Ba2Ca2PBiO in I4mm, neutral P vacancy, 35-atom cell
functional: DD-r²SCANH
remark: doubtful
total spin magnetic moment of the cell: 1 μB

trigonal ordered Ga0.5Al0.5Te0.375Se0.625 in P3m1, No. 156, P incorporated on the Se sublattice (P_Se) (site 2 of 5), 1 of 20 replaced
functional: DSH
remark: doubtful
total spin magnetic moment of the cell: 1 μB
maximum site-projected spin moment: 0.253 μB